According to r²SCAN+rVV10, La4Te3 (I-43d) has an average Bader volume of La of 26.1 Å^3 and an average Bader volume of Te of 38.7 Å^3.